First-principles data

tetragonal Ge<sub>2</sub>SeTe [P4/mmm]; HSE06 hybrid DFT (remark: doubtful: the k-points may have missed a band edge, or a crossing of bands); theoretical electronic band gap 0.15 eV